trigonal Zr3S3Se2Te (P3m1, trigonal)
functional: optB86b-vdW
formation energy: -1.5 eV/atom

trigonal ordered Ge0.5Si2Sn0.5C2 (P3m1, trigonal)
functional: PET-OMat-S (machine-learned potential)
formation energy: 0.2 eV/atom

orthorhombic Pd2AgIn4Sr (Immm, orthorhombic)
functional: SG4
formation energy: -0.5 eV/atom

monoclinic Al2In2N3Sb (Cm, monoclinic)
functional: HSE06 hybrid DFT
formation energy: -0.1 eV/atom

trigonal Mg2CaS3 (P-3m1, trigonal)
functional: r2SCAN meta-GGA
formation energy: -1.9 eV/atom

orthorhombic Ti2HfSc6Mg3 (Cmmm, orthorhombic)
functional: PET-MAD-S 1.6 (machine-learned potential)
formation energy: 0.0 eV/atom

cubic Cu4PtHf (F-43m, cubic)
functional: DFT-LDA
formation energy: -0.4 eV/atom

Ge2S3Te (P3m1)
functional: r²SCAN+rVV10
formation energy: -0.2 eV/atom

trigonal Cu2MgBaSi2 (P-3m1, trigonal)
functional: DFT (PBEsol)
formation energy: -0.3 eV/atom

cubic RhAgCs2Cl6 (Fm-3m, cubic)
functional: revTPSS
remark: doubtful: it includes the strain energy of another functional's geometry
formation energy: -1.2 eV/atom

tetragonal ordered Ga0.2Al0.8Sb (I-4m2, tetragonal)
functional: DFT (PBEsol)
formation energy: -0.1 eV/atom

tetragonal BaLi2Se2 (I4/mmm, tetragonal)
functional: MACE-MPA-0 (machine-learned potential)
formation energy: -1.6 eV/atom